Calculated properties

crystal, case, theory, remark, result
non-crystalline Si3N4 with 4.3 surface NH2 and 4.3 surface NH per square nanometer, "dimethylbis(methylcyclopentadienyl)hafnium adsorbed on a full inhibitor layer of acetic acid (bound by AcOH + NH2* → C2H3O2* + NH3; 4.3 per nm²), less one molecule per cell,, 1.16 nm² cell", transition-state theory on optB88-vdW//r²SCAN+rVV10, not checked against measurements; crowded by its periodic images; one patch of a glass that a learned potential made; the slab has a lower form; with estimated vibrations, k_B T² d ln k_des/dT for molecular desorption at 250 °C 1.13 eV; log10 of the first-order rate constant for molecular desorption in s⁻¹ at 150 °C 4.9; log10 of the first-order rate constant for molecular desorption in s⁻¹ at 250 °C 7.5; log10 of the first-order rate constant for molecular desorption in s⁻¹ at 350 °C 9.3
amorphous Al2O3 with 7.2 OH per nm², "MoO2Cl2 adsorbed on a full inhibitor layer of chlorotrimethylsilane (bound by SiMe3Cl + H* → SiC3H9* + HCl; 2.7 per nm²), less one molecule per cell,, 1.11 nm² cell", transition-state theory on optB88-vdW//r²SCAN+rVV10, not checked against measurements; one patch of a glass that a learned potential made; the slab has a lower form; with estimated vibrations, k_B T² d ln k_des/dT for molecular desorption at 400 °C 1.15 eV; log10 of the first-order rate constant for molecular desorption in s⁻¹ at 250 °C 6.8; log10 of the first-order rate constant for molecular desorption in s⁻¹ at 400 °C 9.3; log10 of the first-order rate constant for molecular desorption in s⁻¹ at 550 °C 10.8